Calculated properties

GGA-PBEsol predicts that InGa4As5 [R3m] has a lowest Γ-point phonon frequency excluding acoustic modes (imaginary reported as negative) of 36.58 cm-1, an average lattice thermal conductivity at 300 K of 17.89 W/m-K, a basal-plane (⊥ c) lattice thermal conductivity at T = 300 K of 20.10 W/m-K, a κL,c(300 K) of 13.45 W/m-K and a mean phonon thermal conductivity κph at 300 K, excluding phonon-isotope scattering of 18.08 W/m-K.
DFT-LDA gives H3 I1 Si1 [Pmn2_1, no. 31] (P = 4.5 GPa) a lowest Γ-point phonon frequency excluding acoustic modes (imaginary reported as negative) of 69.28 cm-1.
GGA-PBEsol predicts that SrLu2S2H4 [I4/mmm] (+1% uniaxial strain along [100]) has a lowest Γ-point phonon frequency excluding acoustic modes (imaginary reported as negative) of 70.20 cm-1.
HSE gives Au2AgGa [I4/mmm] (on the lattice of Pt2AgGa) a lowest Γ-point phonon frequency excluding acoustic modes (imaginary reported as negative) of 87.85 cm-1.
r²SCAN gives In4AlAsP4 [R3m] a lowest Γ-point phonon frequency excluding acoustic modes (imaginary reported as negative) of 37.71 cm-1, an average lattice thermal conductivity at 300 K of 23.04 W/m-K, a basal-plane (⊥ c) lattice thermal conductivity at T = 300 K of 26.47 W/m-K and a mean phonon thermal conductivity κph at 300 K, excluding phonon-isotope scattering of 23.10 W/m-K.
HSE predicts that Ir1 Rh3 [Pm-3m, no. 221] (uniaxial strain ε = +3% along [001]) has a lowest Γ-point phonon frequency excluding acoustic modes (imaginary reported as negative) of 149.8 cm-1.
GGA-PBEsol predicts that Zr6CN5 [P-3m1] has a lowest Γ-point phonon frequency excluding acoustic modes (imaginary reported as negative) of 96.93 cm-1, a phonon-induced electrical resistivity parallel to the basal plane at 300 K of 13.62 uOhm cm, a ρc (phonon-limited, 300 K) of 17.53 uOhm cm, an electron-phonon mass enhancement parameter λ of 0.604 and an electron mean free path λ (300 K) of 6.521 nm.
r²SCAN gives Ir2PtAl4 [R-3m] a lowest Γ-point phonon frequency excluding acoustic modes (imaginary reported as negative) of 98.34 cm-1.
r²SCAN predicts that La1 Mg1 Ni2 P2 [P-3m1, no. 164] (-0.5% (11-20) biaxial strain) has a lowest Γ-point phonon frequency excluding acoustic modes (imaginary reported as negative) of 113.9 cm-1.
HSE gives Bi4 La3 Y1 [Cmmm, no. 65] (shear strain of +6.75% between the [100] and [001] directions) a lowest Γ-point phonon frequency excluding acoustic modes (imaginary reported as negative) of 43.41 cm-1.
HSE predicts that Cs2AgInCl6 double perovskite [Fm-3m, no. 225] has a lowest Γ-point phonon frequency excluding acoustic modes (imaginary reported as negative) of 33.59 cm-1.
vdW-DF-cx gives 1T-MnSe2 a lowest Γ-point phonon frequency excluding acoustic modes (imaginary reported as negative) of 141.8 cm-1.
vdW-DF-C09 gives Br1 Cl2 O1 Ta1 [C2/m, no. 12] a lowest Γ-point phonon frequency excluding acoustic modes (imaginary reported as negative) of 41.98 cm-1.
GGA-PBEsol predicts that Au1 Cl2 H1 Rb4 [P2/m, no. 10] (using the Cs4AuHCl2 cell parameters) has a lowest Γ-point phonon frequency excluding acoustic modes (imaginary reported as negative) of 10.39 cm-1.
PET-OMat-S (machine-learned potential) gives Ga5 Ir1 Ta3 [P-62m, no. 189] a lowest Γ-point phonon frequency excluding acoustic modes (imaginary reported as negative) of 81.73 cm-1.
GGA-PBEsol gives Ca1 In1 Li1 S3 [C2/m, no. 12] a lowest Γ-point phonon frequency excluding acoustic modes (imaginary reported as negative) of 72.28 cm-1, a mean clamped-ion dielectric constant of 6.882 and a n∞ (orientational average) of 2.623.
MACE-MPA-0 (machine-learned potential) predicts that Na1 O3 Ru1 [P2_1/m, no. 11] has a lowest Γ-point phonon frequency excluding acoustic modes (imaginary reported as negative) of 76.53 cm-1.
GFN1-xTB (tight binding) gives Al2 As1 In2 P3 [R3m, no. 160] (+3% (0001) biaxial strain) a lowest Γ-point phonon frequency excluding acoustic modes (imaginary reported as negative) of 25.34 cm-1.
r²SCAN gives S2 Se2 Te1 Zn5 [I-4m2, no. 119] a lowest Γ-point phonon frequency excluding acoustic modes (imaginary reported as negative) of 50.07 cm-1, an average lattice thermal conductivity at 300 K of 10.90 W/m-K, a basal-plane (⊥ c) lattice thermal conductivity at T = 300 K of 12.73 W/m-K and a mean phonon thermal conductivity κph at 300 K, excluding phonon-isotope scattering of 11.36 W/m-K.
HSE predicts that C1 N1 [Pnnm, no. 58] (-3% (010) biaxial strain) has a lowest Γ-point phonon frequency excluding acoustic modes (imaginary reported as negative) of 356.3 cm-1.
HSE gives Al1 Cu1 Sc2 [Amm2, no. 38] a lowest Γ-point phonon frequency excluding acoustic modes (imaginary reported as negative) of 137.2 cm-1.
DFT-LDA gives Ge2TiF8 [C2/m] (remark: doubtful: it relaxed to a cell whose proportions differ from the given one's by over 8%) a lowest Γ-point phonon frequency excluding acoustic modes (imaginary reported as negative) of 55.51 cm-1.
r2SCAN+D3(BJ) gives Bi2 O1 S2 [P4/nmm, no. 129] (under biaxial strain of +3% in the (110) plane, other dimensions fixed) a lowest Γ-point phonon frequency excluding acoustic modes (imaginary reported as negative) of -106.4 cm-1.
r²SCAN gives Cd1 Se3 Zn2 [P3m1, no. 156] a lowest Γ-point phonon frequency excluding acoustic modes (imaginary reported as negative) of 37.17 cm-1.
r²SCAN predicts that Fe4 Ir1 [I4/m, no. 87] (uniaxial strain ε = +1% along [110]) has a lowest Γ-point phonon frequency excluding acoustic modes (imaginary reported as negative) of 161.5 cm-1.
MACE-MPA-0 (machine-learned potential) predicts that Al9 Pt2 Sr1 [P6/mmm, no. 191] has a lowest Γ-point phonon frequency excluding acoustic modes (imaginary reported as negative) of -80.03 cm-1.
GGA-PBEsol gives N2 Te1 Zr2 [P6_3/mmc, no. 194] a lowest Γ-point phonon frequency excluding acoustic modes (imaginary reported as negative) of 69.83 cm-1.
DFT-LDA predicts that ordered PbS0.5Se0.5 [I4_1/amd, no. 141] (P = 1 GPa) has a lowest Γ-point phonon frequency excluding acoustic modes (imaginary reported as negative) of 38.31 cm-1.
PET-OMat-S (machine-learned potential) predicts that Cu1 Zn2 [P4/nmm, no. 129] (-3.6% (001) biaxial strain) has a lowest Γ-point phonon frequency excluding acoustic modes (imaginary reported as negative) of 56.19 cm-1.
SevenNet-0 (machine-learned potential) gives ScMgPt2Al [I-4m2] a lowest Γ-point phonon frequency excluding acoustic modes (imaginary reported as negative) of 35.18 cm-1.
GGA-PBEsol gives As1 In6 N1 P4 [R3, no. 146] (-1% (0001) biaxial strain) a lowest Γ-point phonon frequency excluding acoustic modes (imaginary reported as negative) of 49.47 cm-1.
r²SCAN predicts that Bi1 Ca1 Se3 [C2/m, no. 12] has a lowest Γ-point phonon frequency excluding acoustic modes (imaginary reported as negative) of -31.29 cm-1.